Computed values

We ran SevenNet-0 (machine-learned potential) on LaScO3 (space group P3m1) (remark: doubtful: the cell is unstable against strain in DFT) and found that its stiffness matrix element C11 is 148.1 GPa, its stiffness matrix element C12 is 146.9 GPa, its stiffness matrix element C13 is 52.22 GPa, its stiffness matrix element C33 is 96.09 GPa and its stiffness matrix element C44 is 42.15 GPa.
We ran GGA-PBEsol on YScO3 (space group P3m1) (remark: doubtful: the cell is unstable against strain in DFT) and found that its stiffness matrix element C11 is 261.5 GPa, its stiffness matrix element C12 is 163.5 GPa, its stiffness matrix element C13 is 105.1 GPa, its stiffness matrix element C33 is 178.7 GPa and its stiffness matrix element C44 is 84.88 GPa.
We ran MACE-MPA-0 (machine-learned potential) on Zr2CaSrO6 (space group P4/mmm, no. 123) and found that its stiffness matrix element C11 is 319.0 GPa, its stiffness matrix element C12 is 80.90 GPa, its stiffness matrix element C13 is 77.76 GPa, its stiffness matrix element C33 is 322.0 GPa and its stiffness matrix element C44 is -5.56 GPa.
We ran PET-OMat-S (machine-learned potential) on CrAuS2 (space group P-3m1, no. 164) and found that its stiffness matrix element C11 is 117.2 GPa, its stiffness matrix element C12 is 67.08 GPa, its stiffness matrix element C13 is 71.32 GPa, its stiffness matrix element C33 is 118.1 GPa and its stiffness matrix element C44 is -49.14 GPa.
We ran PET-OMat-S (machine-learned potential) on V4TaSc (space group F-43m, no. 216) and found that its stiffness matrix element C11 is 25.14 GPa, its stiffness matrix element C12 is 174.2 GPa and its stiffness matrix element C44 is 2.01 GPa.
We ran MACE-MPA-0 (machine-learned potential) on Ga3NSb2 (space group I-4m2, no. 119) (remark: doubtful: it relaxed to a cell whose proportions differ from the given one's by over 8%) and found that its stiffness matrix element C11 is 58.79 GPa, its stiffness matrix element C12 is 63.10 GPa, its stiffness matrix element C13 is 54.20 GPa, its stiffness matrix element C33 is 93.83 GPa and its stiffness matrix element C44 is 26.40 GPa.
We ran PET-OMat-S (machine-learned potential) on Al7SrKGe (space group P4mm, no. 99) and found that its stiffness matrix element C11 is 76.15 GPa, its stiffness matrix element C12 is 30.81 GPa, its stiffness matrix element C13 is 33.93 GPa, its stiffness matrix element C33 is 100.1 GPa and its stiffness matrix element C44 is -9.07 GPa.
When Zn4SnO5 (space group R3m, no. 160) is calculated with MACE-MPA-0 (machine-learned potential), the stiffness matrix element C11 is 128.1 GPa, the stiffness matrix element C12 is 108.8 GPa, the stiffness matrix element C13 is 56.60 GPa, the stiffness matrix element C33 is 180.3 GPa and the stiffness matrix element C44 is -38.83 GPa.
When W2Ni (space group Fm-3m, no. 225) is calculated with MACE-MPA-0 (machine-learned potential) (remark: doubtful: the cell is unstable against strain in DFT), the stiffness matrix element C11 is 242.9 GPa, the stiffness matrix element C12 is 233.9 GPa and the stiffness matrix element C44 is -49.29 GPa.
We ran MACE-MPA-0+D3(BJ) (machine-learned potential) on GaSbCl3I3 (space group P3, no. 143) and found that its stiffness matrix element C11 is 23.17 GPa, its stiffness matrix element C12 is 9.79 GPa, its stiffness matrix element C13 is 1.89 GPa, its stiffness matrix element C33 is 10.26 GPa and its stiffness matrix element C44 is 0.07 GPa.
When NiPtSi (space group F-43m, no. 216) is calculated with MACE-MPA-0 (machine-learned potential) (remark: doubtful: the cell is unstable against strain in DFT), the stiffness matrix element C11 is 135.6 GPa, the stiffness matrix element C12 is 159.6 GPa and the stiffness matrix element C44 is -65.73 GPa.
When Sr3GeSe (space group P3m1, no. 156) is calculated with MACE-MPA-0 (machine-learned potential), the stiffness matrix element C11 is 41.05 GPa, the stiffness matrix element C12 is 28.33 GPa, the stiffness matrix element C13 is 5.50 GPa, the stiffness matrix element C33 is 22.90 GPa and the stiffness matrix element C44 is -35.19 GPa.
When PdCuIn (space group P3m1) is calculated with SevenNet-l3i5 (machine-learned potential), the stiffness matrix element C11 is 150.1 GPa, the stiffness matrix element C12 is 108.1 GPa, the stiffness matrix element C13 is 96.10 GPa, the stiffness matrix element C33 is 154.4 GPa and the stiffness matrix element C44 is -0.66 GPa.
When Ga6PdAg (space group P4/mmm, no. 123) is calculated with MACE-MPA-0 (machine-learned potential), the stiffness matrix element C11 is 58.39 GPa, the stiffness matrix element C12 is 48.95 GPa, the stiffness matrix element C13 is 54.05 GPa, the stiffness matrix element C33 is 101.0 GPa and the stiffness matrix element C44 is -32.72 GPa.
We ran GGA-PBE on Sn3Sb4 (space group P63/m) and found that its stiffness matrix element C11 is 17.89 GPa, its stiffness matrix element C12 is 12.10 GPa, its stiffness matrix element C13 is 10.28 GPa, its stiffness matrix element C33 is 33.46 GPa and its stiffness matrix element C44 is -4.80 GPa.
We ran SevenNet-l3i5 (machine-learned potential) on Ni6CoPd (space group R-3m, no. 166) and found that its stiffness matrix element C11 is 318.3 GPa, its stiffness matrix element C12 is 155.5 GPa, its stiffness matrix element C13 is 116.6 GPa, its stiffness matrix element C33 is 330.6 GPa and its stiffness matrix element C44 is 24.51 GPa.
We ran SevenNet-l3i5 (machine-learned potential) on GaInSe3 (space group R-3c, no. 167) and found that its stiffness matrix element C11 is 60.21 GPa, its stiffness matrix element C12 is 65.93 GPa, its stiffness matrix element C13 is 24.85 GPa, its stiffness matrix element C33 is 45.55 GPa and its stiffness matrix element C44 is 2.99 GPa.
We ran GGA-PBE on YAgS2 (space group R-3m, no. 166) and found that its stiffness matrix element C11 is 121.6 GPa, its stiffness matrix element C12 is 52.55 GPa, its stiffness matrix element C13 is 44.76 GPa, its stiffness matrix element C33 is 72.65 GPa and its stiffness matrix element C44 is -0.61 GPa.
We ran MACE-MPA-0 (machine-learned potential) on GaMn3 (space group Pm-3n, no. 223) (remark: not the ground state) and found that its stiffness matrix element C11 is 210.9 GPa, its stiffness matrix element C12 is 27.24 GPa and its stiffness matrix element C44 is -4.93 GPa.
We ran r²SCAN on lanthanum aluminate (LaAlO3) (space group P3m1, no. 156) (remark: doubtful: the cell is unstable against strain in DFT) and found that its stiffness matrix element C11 is 158.9 GPa, its stiffness matrix element C12 is 134.4 GPa, its stiffness matrix element C13 is 58.16 GPa, its stiffness matrix element C33 is 73.63 GPa and its stiffness matrix element C44 is 31.03 GPa.
When ScBN2 (space group P3m1, no. 156) is calculated with GGA-PBEsol (remark: doubtful: the cell is unstable against strain in DFT), the stiffness matrix element C11 is -222.2 GPa, the stiffness matrix element C12 is 535.5 GPa, the stiffness matrix element C13 is 150.2 GPa, the stiffness matrix element C33 is 415.5 GPa and the stiffness matrix element C44 is -124.7 GPa.
We ran PET-OMat-S (machine-learned potential) on Fe4P (space group Pm-3m) and found that its stiffness matrix element C11 is 240.5 GPa, its stiffness matrix element C12 is 16.49 GPa and its stiffness matrix element C44 is -21.67 GPa.
When copper dialuminide (CuAl2) (space group I4/mmm, no. 139) (on the lattice of RuAl2) is calculated with PET-OMat-S (machine-learned potential), the stiffness matrix element C11 is 78.57 GPa, the stiffness matrix element C12 is 121.4 GPa, the stiffness matrix element C13 is 126.6 GPa, the stiffness matrix element C33 is 107.7 GPa and the stiffness matrix element C44 is 38.01 GPa.
When InPb2 (space group I4/mmm, no. 139) is calculated with PET-MAD-S 1.6 (machine-learned potential), the stiffness matrix element C11 is 33.56 GPa, the stiffness matrix element C12 is 44.42 GPa, the stiffness matrix element C13 is 36.66 GPa, the stiffness matrix element C33 is 60.92 GPa and the stiffness matrix element C44 is 8.93 GPa.